Relaxed structures from a DFT study of interstitial C near the interface of Al2O3 on 4H-SiC(0001)

They can include metastable forms and reference structures, such as a clean host or a free molecule. Learned potentials proposed many of the starting structures, and made any amorphous part.

A periodic cell (Al50C76H4O81Si75, charge -1, net moment 1 μB), relaxed in r2SCAN:
286
Lattice="11.0974 0 0 -0.4268 11.0892 0 0.2194 0.2714 24.2736" pbc="T T T"
C 8.182 0.785 0.118
C 4.282 4.404 0.146
C 5.593 9.618 0.126
C 10.327 3.064 0.227
C 7.314 3.73 0.215
C 6.494 6.635 0.182
C 3.435 7.482 0.217
C 0.463 8.177 0.222
C 8.731 8.906 0.163
C 2.594 10.454 0.247
C 0.072 0.083 0.275
C 5.178 1.5 0.313
C 2.217 2.314 0.377
C 1.298 5.212 0.384
C 9.464 5.962 0.43
Si 4.738 6.157 0.714
Si 6.957 8.4 0.669
Si 6.486 0.244 0.797
Si 8.605 2.507 0.799
Si 5.607 3.253 0.848
Si 3.918 9.188 0.837
Si 9.016 10.669 0.834
Si 0.464 1.825 0.891
Si 7.727 5.439 0.901
Si 1.728 6.988 0.876
Si 0.885 9.883 0.876
Si 3.498 1.045 0.98
Si 2.647 4.031 1.003
Si 9.924 7.684 0.984
Si 10.708 4.723 1.062
C 7.042 8.466 2.516
C 4.726 6.21 2.625
C 6.467 0.278 2.721
C 8.598 2.51 2.73
C 3.88 9.178 2.694
C 9.046 10.668 2.733
C 3.484 1.027 2.829
C 0.5 1.796 2.78
C 5.602 3.27 2.758
C 2.626 4.006 2.848
C 7.726 5.465 2.789
C 1.763 6.947 2.781
C 9.904 7.696 2.833
C 0.922 9.915 2.767
C 10.718 4.728 2.89
Si 5.319 7.966 3.094
Si 7.328 10.144 3.345
Si 1.763 0.542 3.417
Si 9.877 1.295 3.39
Si 6.883 2.015 3.366
Si 3.917 2.764 3.437
Si 8.987 4.228 3.435
Si 6.001 5.033 3.398
Si 3.068 5.748 3.412
Si 8.16 7.205 3.385
Si 2.202 8.676 3.401
Si 10.306 9.435 3.412
Si 4.356 10.839 3.416
Si 0.915 3.499 3.465
Si 0.072 6.468 3.462
C 5.723 8.068 4.752
C 1.753 0.546 5.313
C 9.884 1.315 5.295
C 6.868 2.011 5.28
C 3.894 2.75 5.327
C 0.891 3.483 5.343
C 8.989 4.236 5.322
C 5.992 5.002 5.314
C 2.989 5.657 5.315
C 0.081 6.445 5.339
C 8.278 7.187 5.29
C 2.098 8.688 5.306
C 10.287 9.442 5.307
C 7.392 10.224 5.264
C 4.311 10.854 5.32
C 4.708 7.8 5.685
Si 7.058 8.48 5.831
Si 6.461 0.267 5.907
Si 3.465 1.024 5.938
Si 0.475 1.774 5.943
Si 8.569 2.512 5.925
Si 5.605 3.253 5.93
Si 2.587 3.96 5.948
Si 10.708 4.727 5.946
Si 7.721 5.501 5.919
Si 1.764 6.939 5.947
Si 9.923 7.694 5.933
Si 0.868 9.92 5.939
Si 9.04 10.694 5.922
Si 4.638 6.076 6.067
Si 3.722 9.217 6.06
C 6.433 0.278 7.803
C 3.447 1.034 7.834
C 0.466 1.764 7.835
C 8.559 2.508 7.821
C 5.597 3.247 7.829
C 2.598 3.977 7.846
C 10.706 4.725 7.834
C 7.724 5.479 7.809
C 1.751 6.939 7.843
C 9.866 7.701 7.816
C 6.848 8.419 7.756
C 0.888 9.905 7.838
C 8.997 10.656 7.813
C 4.709 6.147 7.934
C 3.819 9.197 7.934
Si 8.125 0.777 8.442
Si 5.165 1.518 8.439
Si 10.269 2.992 8.444
Si 9.428 5.981 8.446
Si 8.559 8.921 8.43
Si 2.173 2.261 8.468
Si 7.298 3.768 8.46
Si 4.304 4.443 8.509
Si 1.319 5.211 8.47
Si 6.438 6.692 8.453
Si 3.443 7.432 8.505
Si 0.467 8.173 8.468
Si 5.573 9.645 8.452
Si 2.569 10.426 8.521
Si 10.702 11.124 8.454
C 8.099 0.773 10.344
C 5.16 1.533 10.318
C 10.253 2.98 10.331
C 9.443 5.993 10.322
C 8.552 8.928 10.318
C 10.705 11.109 10.34
C 2.176 2.269 10.385
C 7.305 3.788 10.383
C 4.307 4.452 10.395
C 1.316 5.196 10.382
C 6.453 6.693 10.353
C 3.435 7.427 10.401
C 0.471 8.158 10.369
C 5.57 9.637 10.373
C 2.578 10.428 10.419
Si 0.452 1.752 10.921
Si 8.536 2.494 10.906
Si 5.61 3.246 10.949
Si 8.973 10.647 10.917
Si 6.388 0.275 10.99
Si 3.469 1.063 10.992
Si 2.6 3.987 10.982
Si 10.676 4.721 10.95
Si 7.774 5.532 11.041
Si 4.752 6.2 10.972
Si 1.732 6.908 10.995
Si 9.839 7.716 10.966
Si 6.856 8.41 11.006
Si 3.858 9.155 10.981
Si 0.88 9.879 10.983
H 0.473 1.706 12.397
O 10.579 4.674 12.537
H 4.736 6.175 12.466
O 6.163 0.321 12.623
O 8.416 2.439 12.572
O 5.607 3.185 12.623
O 9.729 7.895 12.623
O 6.898 8.277 12.608
O 3.738 9.244 12.64
O 0.852 9.678 12.631
O 9.051 10.732 12.555
O 3.625 1.163 12.672
O 2.744 4.007 12.666
O 8.003 5.686 12.68
O 1.805 6.859 12.663
Al 4.236 10.82 13.488
Al 4.001 2.907 13.585
Al 8.107 7.43 13.564
Al 9.553 1.063 13.747
Al 9.337 4.139 13.66
Al 1.989 8.486 13.698
Al 10.158 9.44 13.699
Al 6.899 2.378 13.774
Al 2.538 5.438 13.94
O 10.307 2.643 14.135
O 10.473 11.138 14.411
O 7.952 1.039 14.614
O 7.731 3.783 14.61
O 8.688 8.916 14.624
O 2.697 10.158 14.614
O 5.137 1.966 14.663
O 3.928 4.412 14.742
O 2.87 7.1 14.743
O 0.45 8.746 14.795
O 2.022 1.715 14.882
Al 1.088 11.089 14.872
Al 0.688 2.834 15.05
O 1.252 4.578 14.973
O 9.752 5.259 15.053
O 5.143 10.465 15.143
O 7.601 6.83 15.241
Al 7.931 5.154 15.743
Al 6.676 11.187 15.781
Al 0.123 5.517 15.989
Al 3.816 9.626 16.076
Al 8.129 8.391 16.224
Al 4.736 1.395 16.267
Al 4.438 4.416 16.425
Al 2.84 7.179 16.5
O 10.939 2.421 16.625
Al 0.362 8.624 16.619
O 0.577 10.699 16.61
O 0.977 6.901 16.653
O 6.229 4.4 16.766
O 4.528 8.011 16.827
O 6.396 1.388 16.905
O 2.312 8.9 16.86
O 7.357 10.02 16.894
O 3.465 11.135 17.033
O 4.05 2.797 17.145
O 9.686 8.451 17.159
O 8.888 5.097 17.323
O 3.252 5.55 17.275
Al 0.216 0.971 17.546
O 0.335 4.722 17.643
Al 6.836 2.96 17.701
O 7.276 7.452 17.714
Al 10.024 3.595 17.752
Al 1.905 10.467 17.855
O 8.517 2.653 18.089
Al 5.617 7.787 18.217
O 1.831 1.132 18.354
Al 1.868 5.192 18.413
Al 8.653 6.519 18.364
O 9.621 11.248 18.498
Al 3.267 2.138 18.584
O 0.577 9.077 18.588
Al 7.112 10.324 18.677
O 5.526 9.503 18.867
Al 9.896 9.119 18.983
O 10.625 2.629 19.22
O 2.369 3.581 19.201
Al 9.138 1.478 19.394
O 6.155 3.472 19.361
O 9.835 7.264 19.437
O 2.656 10.049 19.373
O 7.364 0.823 19.547
O 4.597 1.205 19.459
O 5.35 6.47 19.523
O 8.163 9.288 19.59
O 1.682 6.449 19.686
Al 4.29 10.485 19.655
O 8.133 5.539 19.763
Al 1.766 8.425 19.818
Al 6.473 5.132 19.941
Al 1.001 2.852 20.102
Al 5.909 2.057 20.458
O 3.392 8.155 20.547
O 10.208 9.787 20.816
Al 9.437 6.294 20.928
O 1.517 1.38 21.006
Al 4.407 6.914 21.083
O 9.618 1.199 21.195
O 0.672 4.182 21.188
Al 1.515 5.801 21.433
Al 8.57 9.205 21.377
O 4.531 10.336 21.412
Al 11.155 0.284 21.477
O 1.354 9.063 21.511
O 4.411 2.553 21.589
O 3.419 5.465 21.587
O 11.033 6.823 21.745
O 8.306 7.423 21.72
O 7.198 2.345 21.789
O 6.455 5.152 21.772
O 5.739 7.895 21.834
O 9.249 4.694 22.014
Al 3.028 9.341 22.007
O 7.316 10.367 21.951
Al 2.96 1.444 22.114
Al 8.27 0.959 22.382
Al 5.786 9.62 22.446
Al 7.655 3.962 22.526
Al 6.895 6.794 22.543
Al 3.932 4.053 22.609
Al 0.067 8.451 22.584
Al 10.844 4.2 22.744
O 9.493 9.191 23.039
O 2.741 10.957 22.986
O 0.426 0.436 23.123
O 3.481 7.986 23.05
O 2.595 2.813 23.17
O 1.24 5.248 23.224
H 5.366 1.769 23.493
H 9.726 6.274 23.615

A periodic cell (Al50C76H4O81Si75, charge -1, net moment 1 μB), relaxed in r2SCAN:
286
Lattice="11.0974 0 0 -0.4268 11.0892 0 0.2194 0.2714 24.2736" pbc="T T T"
C 8.175 0.777 0.114
C 4.267 4.359 0.079
C 5.588 9.609 0.112
C 10.319 3.058 0.222
C 7.306 3.72 0.207
C 6.494 6.624 0.15
C 3.426 7.468 0.172
C 0.444 8.169 0.217
C 8.706 8.894 0.185
C 2.573 10.448 0.212
C 0.056 0.072 0.278
C 5.17 1.478 0.296
C 2.201 2.303 0.359
C 1.292 5.205 0.375
C 9.457 5.952 0.423
Si 4.725 6.103 0.611
Si 6.928 8.383 0.676
Si 6.48 0.234 0.788
Si 8.598 2.501 0.794
Si 5.595 3.234 0.821
Si 3.901 9.191 0.786
Si 9 10.659 0.839
Si 0.451 1.817 0.888
Si 7.72 5.43 0.889
Si 1.72 6.983 0.862
Si 0.872 9.872 0.873
Si 3.483 1.037 0.956
Si 2.642 4.021 0.984
Si 9.909 7.673 0.987
Si 10.703 4.717 1.057
C 4.708 6.114 2.461
C 6.955 8.44 2.567
C 3.867 9.21 2.64
C 6.466 0.271 2.714
C 8.592 2.507 2.726
C 5.593 3.244 2.733
C 9.024 10.649 2.742
C 3.465 1.033 2.806
C 0.486 1.788 2.779
C 2.618 4.005 2.834
C 7.717 5.463 2.78
C 1.763 6.953 2.772
C 9.873 7.69 2.841
C 0.918 9.904 2.769
C 10.713 4.728 2.885
Si 5.188 7.878 2.926
Si 1.753 0.538 3.414
Si 9.863 1.286 3.393
Si 6.879 2.009 3.362
Si 3.906 2.768 3.429
Si 8.983 4.228 3.435
Si 5.987 4.999 3.364
Si 3.086 5.756 3.403
Si 8.129 7.201 3.4
Si 2.219 8.673 3.403
Si 10.301 9.424 3.415
Si 7.31 10.129 3.353
Si 4.338 10.871 3.387
Si 0.913 3.498 3.461
Si 0.064 6.469 3.462
C 5.056 7.439 4.57
C 1.753 0.542 5.307
C 9.864 1.291 5.298
C 6.874 2.005 5.276
C 3.892 2.763 5.319
C 0.902 3.492 5.339
C 8.998 4.242 5.322
C 6.012 4.955 5.295
C 3.018 5.705 5.323
C 0.053 6.469 5.341
C 8.126 7.221 5.312
C 2.216 8.684 5.316
C 10.302 9.428 5.309
C 7.319 10.147 5.271
C 4.31 10.899 5.292
C 5.193 8.059 5.835
Si 6.453 0.279 5.91
Si 3.462 1.041 5.928
Si 0.474 1.771 5.939
Si 8.569 2.514 5.927
Si 5.607 3.25 5.93
Si 10.715 4.735 5.947
Si 7.699 5.48 5.928
Si 4.74 6.227 5.931
Si 9.855 7.701 5.936
Si 0.916 9.903 5.939
Si 9.014 10.655 5.921
Si 2.61 3.997 5.952
Si 1.778 6.949 5.951
Si 6.926 8.485 6.067
Si 3.867 9.242 6.076
C 6.443 0.281 7.811
C 3.458 1.038 7.826
C 0.477 1.77 7.829
C 8.568 2.511 7.822
C 5.605 3.249 7.827
C 2.613 3.987 7.843
C 10.717 4.732 7.835
C 7.729 5.482 7.819
C 1.767 6.947 7.843
C 9.869 7.704 7.824
C 0.907 9.903 7.835
C 9.007 10.652 7.819
C 4.738 6.167 7.89
C 6.918 8.445 7.934
C 3.857 9.208 7.947
Si 8.137 0.781 8.448
Si 5.174 1.527 8.441
Si 10.28 2.998 8.443
Si 10.719 11.129 8.446
Si 2.188 2.271 8.46
Si 7.305 3.771 8.461
Si 4.322 4.471 8.485
Si 1.335 5.219 8.466
Si 9.435 5.983 8.455
Si 6.447 6.692 8.494
Si 3.476 7.431 8.491
Si 0.481 8.17 8.466
Si 8.604 8.932 8.505
Si 5.599 9.661 8.516
Si 2.59 10.426 8.519
C 5.172 1.538 10.321
C 10.267 2.984 10.329
C 9.456 5.998 10.333
C 10.721 11.116 10.336
C 8.115 0.775 10.352
C 2.19 2.274 10.377
C 7.317 3.788 10.385
C 4.32 4.462 10.384
C 1.331 5.202 10.377
C 6.467 6.689 10.393
C 3.456 7.433 10.399
C 0.487 8.161 10.37
C 8.591 8.937 10.377
C 5.586 9.651 10.425
C 2.593 10.431 10.418
Si 0.468 1.759 10.917
Si 8.55 2.499 10.907
Si 5.617 3.255 10.946
Si 8.997 10.657 10.937
Si 6.403 0.292 11.011
Si 3.48 1.068 10.989
Si 2.617 3.994 10.972
Si 10.694 4.725 10.951
Si 4.759 6.2 10.985
Si 1.753 6.913 10.989
Si 9.867 7.714 10.994
Si 6.878 8.412 11.038
Si 3.87 9.16 10.996
Si 0.895 9.884 10.981
Si 7.79 5.527 11.056
H 0.492 1.712 12.393
O 10.602 4.671 12.537
H 4.715 6.168 12.481
O 6.181 0.365 12.648
O 8.427 2.446 12.572
O 5.612 3.195 12.622
O 6.919 8.268 12.639
O 0.862 9.687 12.63
O 9.072 10.748 12.572
O 3.628 1.169 12.668
O 2.754 4.013 12.658
O 8.039 5.665 12.697
O 1.821 6.866 12.659
O 9.761 7.881 12.653
O 3.738 9.258 12.655
Al 4.24 10.844 13.5
Al 4.008 2.917 13.579
Al 9.335 4.152 13.647
Al 8.137 7.425 13.583
Al 2.004 8.497 13.695
Al 10.173 9.45 13.71
Al 9.566 1.074 13.761
Al 6.903 2.367 13.762
Al 2.546 5.448 13.93
O 10.314 2.656 14.135
O 10.485 11.148 14.427
O 7.964 1.043 14.623
O 7.732 3.776 14.612
O 8.705 8.92 14.635
O 2.705 10.173 14.626
O 5.13 1.962 14.658
O 3.933 4.42 14.738
O 2.876 7.11 14.743
O 0.467 8.76 14.8
O 2.03 1.723 14.89
Al 1.098 11.097 14.881
Al 0.695 2.843 15.047
O 1.26 4.587 14.969
O 9.754 5.266 15.047
O 7.61 6.833 15.25
O 5.148 10.471 15.151
Al 7.932 5.151 15.736
Al 6.681 11.193 15.784
Al 0.127 5.524 15.979
Al 3.821 9.63 16.081
Al 8.134 8.397 16.228
Al 4.734 1.396 16.264
Al 4.438 4.422 16.421
Al 2.843 7.183 16.498
O 10.94 2.422 16.621
Al 0.367 8.631 16.621
O 0.583 10.701 16.618
O 0.979 6.906 16.651
O 6.227 4.408 16.765
O 4.533 8.012 16.823
O 6.394 1.392 16.903
O 2.319 8.903 16.877
O 7.361 10.025 16.897
O 3.468 11.137 17.044
O 4.05 2.802 17.139
O 9.69 8.458 17.16
O 8.885 5.092 17.316
O 3.252 5.555 17.274
Al 0.216 0.975 17.544
O 0.333 4.724 17.634
Al 6.835 2.964 17.69
Al 10.021 3.596 17.741
O 7.279 7.457 17.718
Al 1.905 10.476 17.864
O 8.514 2.65 18.078
Al 5.617 7.786 18.214
O 1.829 1.145 18.355
Al 1.864 5.195 18.405
Al 8.651 6.512 18.355
O 9.629 11.25 18.507
Al 3.27 2.146 18.578
O 0.573 9.077 18.59
Al 7.11 10.326 18.676
O 5.525 9.503 18.864
Al 9.894 9.111 18.979
O 10.616 2.636 19.215
O 2.367 3.585 19.198
O 4.6 1.203 19.444
Al 9.135 1.482 19.387
O 6.153 3.468 19.353
O 9.833 7.258 19.427
O 2.638 10.072 19.395
O 7.359 0.825 19.545
O 5.35 6.464 19.513
O 8.166 9.296 19.589
Al 4.285 10.486 19.644
O 1.67 6.45 19.68
O 8.134 5.527 19.751
Al 1.761 8.414 19.803
Al 6.473 5.127 19.929
Al 0.995 2.851 20.09
Al 5.911 2.047 20.442
O 3.403 8.159 20.503
O 10.205 9.77 20.843
Al 9.433 6.284 20.915
O 1.492 1.373 20.999
Al 4.397 6.91 21.064
O 9.606 1.2 21.19
O 0.665 4.179 21.18
Al 1.499 5.803 21.424
Al 8.558 9.201 21.376
O 4.527 10.339 21.404
Al 11.137 0.286 21.475
O 1.349 9.025 21.496
O 4.387 2.536 21.567
O 3.403 5.463 21.566
O 11.015 6.814 21.743
O 8.299 7.419 21.69
O 7.185 2.339 21.787
O 6.456 5.149 21.758
O 5.729 7.889 21.823
O 7.306 10.366 21.942
O 9.242 4.686 22.008
Al 3.018 9.342 21.968
Al 2.941 1.433 22.092
Al 8.26 0.956 22.377
Al 5.78 9.613 22.431
Al 7.646 3.958 22.517
Al 6.898 6.79 22.516
Al 3.897 4.029 22.568
Al 0.043 8.454 22.57
Al 10.838 4.195 22.736
O 3.459 7.99 23.012
O 2.708 10.948 22.958
O 0.393 0.404 23.125
O 2.558 2.795 23.148
O 9.454 9.166 23.055
O 1.233 5.244 23.215
H 5.36 1.74 23.476
H 9.727 6.272 23.61

A periodic cell (Al50C76H4O81Si75), relaxed in r2SCAN:
286
Lattice="11.0974 0 0 -0.4268 11.0892 0 0.2194 0.2714 24.2736" pbc="T T T"
C 8.177 0.797 0.113
C 5.589 9.63 0.134
C 10.324 3.078 0.224
C 7.313 3.743 0.213
C 4.284 4.433 0.166
C 6.496 6.649 0.184
C 3.434 7.506 0.235
C 0.459 8.195 0.208
C 8.723 8.918 0.173
C 2.586 10.481 0.239
C 0.066 0.1 0.27
C 5.174 1.52 0.315
C 2.214 2.337 0.377
C 1.295 5.229 0.38
C 9.463 5.973 0.427
Si 4.748 6.187 0.727
Si 6.951 8.409 0.673
Si 6.482 0.262 0.788
Si 8.603 2.518 0.791
Si 5.608 3.273 0.848
Si 3.906 9.217 0.831
Si 9.011 10.685 0.827
Si 0.46 1.842 0.885
Si 7.729 5.447 0.895
Si 1.721 7.006 0.866
Si 0.876 9.9 0.863
Si 3.491 1.07 0.975
Si 2.645 4.055 1.005
Si 9.927 7.696 0.971
Si 10.707 4.735 1.055
C 7.028 8.466 2.539
C 6.46 0.29 2.717
C 8.594 2.516 2.726
C 4.756 6.268 2.668
C 3.85 9.225 2.696
C 9.039 10.677 2.729
C 3.471 1.059 2.824
C 0.495 1.812 2.779
C 5.602 3.286 2.762
C 7.732 5.47 2.79
C 1.764 6.961 2.778
C 9.91 7.703 2.824
C 0.907 9.933 2.757
C 2.632 4.039 2.855
C 10.718 4.736 2.887
Si 5.282 8.067 3.081
Si 7.331 10.159 3.33
Si 1.751 0.559 3.413
Si 9.872 1.303 3.386
Si 6.883 2.024 3.365
Si 3.914 2.789 3.438
Si 8.992 4.227 3.434
Si 6.011 5.035 3.403
Si 3.081 5.78 3.422
Si 8.188 7.201 3.374
Si 2.17 8.693 3.391
Si 10.298 9.442 3.404
Si 4.333 10.887 3.404
Si 0.918 3.515 3.464
Si 0.075 6.47 3.458
C 5.666 8.108 4.8
C 7.334 10.153 5.249
C 1.737 0.549 5.308
C 9.863 1.29 5.292
C 6.862 1.993 5.279
C 3.894 2.76 5.327
C 0.902 3.49 5.342
C 8.998 4.211 5.322
C 6.01 5.003 5.325
C 3.034 5.707 5.332
C 0.085 6.432 5.336
C 8.297 7.142 5.283
C 2.034 8.693 5.289
C 10.26 9.43 5.298
C 4.28 10.857 5.304
C 4.684 7.809 5.673
Si 6.434 0.246 5.905
Si 3.447 1.034 5.935
Si 0.464 1.771 5.944
Si 8.563 2.493 5.931
Si 5.607 3.244 5.938
Si 7.744 5.465 5.934
Si 9.932 7.677 5.935
Si 7.095 8.389 5.869
Si 0.831 9.929 5.936
Si 9.008 10.662 5.916
Si 2.602 3.976 5.957
Si 10.711 4.717 5.951
Si 1.755 6.943 5.954
Si 3.64 9.225 6.001
Si 4.689 6.071 6.136
C 6.428 0.257 7.794
C 3.443 1.023 7.825
C 0.46 1.754 7.831
C 8.556 2.491 7.822
C 5.598 3.233 7.832
C 2.601 3.97 7.849
C 10.707 4.712 7.836
C 7.73 5.458 7.819
C 1.75 6.929 7.844
C 9.867 7.685 7.814
C 6.854 8.383 7.763
C 0.88 9.894 7.83
C 8.986 10.636 7.804
C 3.826 9.166 7.88
C 4.717 6.126 7.971
Si 8.119 0.76 8.443
Si 5.163 1.502 8.438
Si 10.265 2.979 8.45
Si 8.564 8.903 8.438
Si 5.572 9.623 8.438
Si 2.168 2.249 8.469
Si 7.3 3.748 8.472
Si 4.304 4.419 8.531
Si 1.318 5.199 8.477
Si 9.433 5.964 8.456
Si 6.45 6.664 8.484
Si 3.44 7.415 8.51
Si 0.465 8.161 8.471
Si 2.57 10.409 8.5
Si 10.695 11.113 8.451
C 8.097 0.756 10.34
C 5.16 1.516 10.312
C 10.252 2.965 10.333
C 9.444 5.98 10.327
C 8.552 8.913 10.318
C 10.703 11.094 10.333
C 2.175 2.252 10.381
C 7.304 3.772 10.39
C 4.306 4.434 10.408
C 1.317 5.181 10.383
C 6.456 6.674 10.37
C 3.435 7.413 10.398
C 0.47 8.143 10.365
C 5.567 9.614 10.356
C 2.583 10.406 10.395
Si 0.45 1.737 10.921
Si 8.534 2.477 10.912
Si 8.973 10.633 10.92
Si 6.386 0.254 10.984
Si 3.47 1.044 10.986
Si 5.609 3.226 10.961
Si 2.597 3.969 10.991
Si 10.678 4.707 10.955
Si 4.75 6.184 10.982
Si 1.73 6.894 10.998
Si 9.841 7.702 10.972
Si 6.857 8.396 11.01
Si 3.859 9.138 10.979
Si 0.882 9.863 10.975
Si 7.779 5.514 11.055
H 0.474 1.69 12.396
O 10.584 4.665 12.539
H 4.727 6.168 12.475
O 6.16 0.286 12.61
O 8.414 2.421 12.573
O 5.602 3.164 12.63
O 9.731 7.888 12.624
O 6.899 8.271 12.61
O 3.736 9.23 12.633
O 0.861 9.668 12.62
O 9.053 10.725 12.555
O 3.622 1.139 12.661
O 2.735 3.989 12.67
O 8.011 5.675 12.688
O 1.806 6.849 12.661
Al 4.239 10.803 13.489
Al 3.982 2.881 13.598
Al 8.11 7.43 13.573
Al 9.554 1.06 13.748
Al 9.342 4.143 13.67
Al 1.991 8.478 13.699
Al 10.166 9.438 13.703
Al 6.901 2.38 13.786
Al 2.541 5.429 13.946
O 10.309 2.641 14.136
O 10.488 11.139 14.4
O 7.951 1.034 14.612
O 7.736 3.781 14.612
O 8.692 8.917 14.624
O 2.702 10.156 14.608
O 5.135 1.947 14.662
O 3.927 4.4 14.741
O 2.873 7.095 14.741
O 0.453 8.737 14.79
O 2.04 1.729 14.861
Al 1.102 11.1 14.867
Al 0.693 2.836 15.048
O 1.252 4.579 14.974
O 9.754 5.262 15.057
O 5.151 10.447 15.138
O 7.603 6.832 15.244
Al 7.928 5.154 15.747
Al 6.677 11.179 15.779
Al 0.125 5.52 15.99
Al 3.823 9.622 16.074
Al 8.137 8.394 16.226
Al 4.74 1.395 16.273
Al 4.441 4.416 16.424
Al 2.845 7.178 16.498
O 10.952 2.418 16.625
Al 0.37 8.625 16.615
O 0.589 10.705 16.603
O 0.984 6.9 16.657
O 6.233 4.4 16.761
O 4.532 8.01 16.826
O 6.401 1.384 16.905
O 2.315 8.9 16.856
O 7.364 10.021 16.897
O 3.473 11.132 17.031
O 4.055 2.798 17.146
O 9.695 8.457 17.156
O 8.886 5.092 17.326
O 3.257 5.551 17.273
Al 0.226 0.97 17.547
O 0.335 4.724 17.643
Al 6.844 2.958 17.694
Al 10.028 3.593 17.749
O 7.286 7.456 17.717
Al 1.913 10.468 17.852
O 8.524 2.644 18.079
Al 5.625 7.791 18.209
O 1.838 1.132 18.358
Al 1.869 5.199 18.407
Al 8.659 6.517 18.363
O 9.64 11.245 18.51
Al 3.269 2.146 18.586
O 0.582 9.086 18.591
Al 7.115 10.328 18.677
O 5.532 9.503 18.871
Al 9.902 9.12 18.978
O 10.625 2.634 19.224
O 2.372 3.589 19.201
Al 9.144 1.479 19.39
O 6.166 3.474 19.356
O 9.837 7.269 19.434
O 2.669 10.045 19.366
O 4.597 1.212 19.467
O 5.357 6.47 19.514
O 7.366 0.827 19.551
O 8.172 9.301 19.595
O 1.689 6.457 19.682
Al 4.298 10.493 19.652
O 8.139 5.542 19.767
Al 1.775 8.433 19.814
Al 6.48 5.132 19.934
Al 1.003 2.862 20.1
Al 5.917 2.062 20.452
O 3.393 8.157 20.561
O 10.216 9.77 20.849
Al 9.441 6.303 20.924
O 1.522 1.392 21.011
Al 4.419 6.913 21.058
O 9.621 1.194 21.192
O 0.676 4.194 21.187
Al 1.516 5.816 21.427
Al 8.561 9.21 21.378
O 4.53 10.346 21.413
Al 11.161 0.289 21.471
O 1.364 9.082 21.508
O 4.421 2.573 21.595
O 3.424 5.482 21.594
O 11.035 6.838 21.743
O 8.307 7.427 21.723
O 7.202 2.351 21.79
O 6.453 5.156 21.771
O 5.737 7.896 21.834
O 9.251 4.703 22.017
Al 3.034 9.351 22.004
O 7.308 10.37 21.957
Al 2.97 1.466 22.109
Al 8.27 0.962 22.372
Al 5.779 9.621 22.445
Al 7.658 3.968 22.519
Al 6.895 6.797 22.539
Al 3.943 4.076 22.611
Al 0.052 8.484 22.553
Al 10.847 4.21 22.737
O 2.746 10.979 22.991
O 0.418 0.445 23.122
O 3.498 8.027 23.075
O 9.472 9.2 23.052
O 2.605 2.834 23.174
O 1.239 5.259 23.223
H 5.364 1.794 23.494
H 9.725 6.282 23.612
